{"compound": "Cu3Hf2Ta2O12", "space_group": "Pn-3", "method": "r²SCAN+U", "net spin moment [μB/atom]": 0.0}
{"compound": "VIr3", "space_group": "P63/mmc", "method": "r2SCAN meta-GGA", "net spin moment [μB/atom]": 0.0}
{"compound": "GeSi2", "space_group": "Imma", "method": "r2SCAN meta-GGA", "net spin moment [μB/atom]": 0.0}
{"compound": "CsV9Sn7Sb4", "space_group": "P6/mmm", "method": "r²SCAN+rVV10", "net spin moment [μB/atom]": 0.0}
{"compound": "Sn3O2F2", "space_group": "Pnma", "method": "r²SCAN+rVV10", "net spin moment [μB/atom]": 0.0}
{"compound": "Fe2AsSe3", "space_group": "P21/c", "method": "r2SCAN meta-GGA", "net spin moment [μB/atom]": 0.0}
{"compound": "ordered CdTe0.75Se0.25", "space_group": "I-42m", "method": "r²SCANh", "net spin moment [μB/atom]": 0.0}
{"compound": "NbMoN3", "space_group": "Cmcm", "method": "r2SCAN meta-GGA", "net spin moment [μB/atom]": 0.0}
{"compound": "Sr2La3Ge3", "space_group": "P63/mcm", "method": "r2SCAN meta-GGA", "net spin moment [μB/atom]": 0.0}
{"compound": "W5Ge3", "space_group": "P4/nmm", "method": "r2SCAN meta-GGA", "net spin moment [μB/atom]": 0.0}
{"compound": "Ca8Pa7TeF48", "space_group": "I4mm", "method": "r2SCAN meta-GGA", "remark": "the magnetic order is undecided", "net spin moment [μB/atom]": 0.1}
{"compound": "Zn3BeAl8O16", "space_group": "P-4m2", "method": "r2SCAN meta-GGA", "net spin moment [μB/atom]": 0.0}